At the LDA level, a neutral Ge vacancy in La5Co2Ge in Fmmm (32-atom cell, from the pure elements) (remark: doubtful: it includes the strain energy of another functional's geometry) shows an E$_{form}$ of 2.4 eV.